Calculated properties

orthorhombic IrGe(001) on c-BN(100) / r2SCAN+rVV10 / shortest distance across 1.89 Å / interface dipole 0.288 eV
Fm-3m Ag(111) on Pnma SrCO3(100) / r2SCAN+rVV10 / shortest distance across 2.60 Å / interface dipole 0.741 eV
P4/mbm V3B2(100) on Pnma SrH2(100) / r2SCAN+rVV10 / shortest distance across 1.78 Å / interface dipole 1.95 eV
C15 HfMo2(110) on hexagonal NaO(10-10) / r2SCAN+rVV10 / shortest distance across 2.00 Å / interface dipole 1.58 eV
orthorhombic Nb2B3(010) on rhombohedral BaSiF6(10-10) / r2SCAN+rVV10 / shortest distance across 2.23 Å / interface dipole 1.19 eV
P4/nmm LaOCl(001) on Pn-3m Cu2O(110) / r2SCAN+rVV10 / shortest distance across 2.20 Å
orthorhombic GeSe(001) on hexagonal CrSi2(10-10) / r2SCAN+rVV10 / shortest distance across 2.39 Å
cubic YIr2(100) on tetragonal Sr3Ti2O7(001) / r2SCAN+rVV10 / shortest distance across 1.98 Å / interface dipole 2.33 eV
cubic Mo3Ge(110) on orthorhombic ScAlO3(100) / r2SCAN+rVV10 / shortest distance across 2.00 Å / interface dipole 0.281 eV
I-42m NiSi3P4(102) on P3121 AlAsO4(10-12), fit 2 / r2SCAN+rVV10 / shortest distance across 1.59 Å
Pnma NiSi(001) on Ia-3 Sc2O3(110) / r2SCAN+rVV10 / shortest distance across 1.70 Å / interface dipole 2.32 eV
cubic SrHg(100) on trigonal CdAs2O6(10-10) / r2SCAN+rVV10 / shortest distance across 2.34 Å / interface dipole -3.34 eV
P42/mnm MoO2(100) on C2/m As2Te3(100) / r2SCAN+rVV10 / shortest distance across 3.09 Å / interface dipole 1.50 eV
orthorhombic ZrSi(010) on zircon-type NbBO4(110) / r2SCAN+rVV10 / shortest distance across 1.73 Å / interface dipole -1.05 eV
hexagonal Ti2AlC(0001) on cubic BaO(100) / r2SCAN+rVV10 / shortest distance across 1.97 Å / interface dipole 4.05 eV
hexagonal Tb(0001) on CsCl-type ThTe(111) / r2SCAN+rVV10 / shortest distance across 3.09 Å / contact potential 0.544 eV
fcc Au(110) on orthorhombic Rh2O3(001) / r2SCAN+rVV10 / shortest distance across 2.21 Å / interface dipole -0.930 eV
α-Cr2O3(0001) on trigonal AlPO4(0001) / r2SCAN+rVV10 / shortest distance across 1.71 Å / interface dipole -2.73 eV
hexagonal Dy(10-10) on zircon-type ZrSiO4(100) / r2SCAN+rVV10 / shortest distance across 2.38 Å / interface dipole -0.0162 eV
trigonal Ta2C(0001) on rhombohedral Sb2Te3(0001) / r2SCAN+rVV10 / shortest distance across 2.76 Å / interface dipole 0.812 eV
orthorhombic Sr2Nb2O7(010) on cubic Si(100) / r2SCAN+rVV10 / shortest distance across 1.67 Å / interface dipole -1.35 eV
fcc Pd(111) on cubic Rb2Se(111) / r2SCAN+rVV10 / shortest distance across 2.63 Å / interface dipole 4.50 eV
Pnnm NiSb2(110) on I-42d ZnGeAs2(110) / r2SCAN+rVV10 / shortest distance across 2.37 Å / interface dipole -0.0548 eV
α-Pt2Si(112) on monoclinic LaTaO4(100) / r2SCAN+rVV10 / shortest distance across 1.68 Å / interface dipole 1.41 eV